| Formula | Space group | System | Functional | Result |
|---|---|---|---|---|
| tetragonal MgCoFe₂B | P4/mmm | - | vdW-DF | net moment 0.82 μB/atom |
| tetragonal MnPt₃ | P4/mmm | +2.4% biaxial strain in the (001) plane, other dimensions held | PBEsol | mean distance to the nearest neighbour 2.707 Å; shortest distance from Pt to its first shell of neighbours 2.674 Å; longest distance from Pt to its first shell of neighbours 2.840 Å |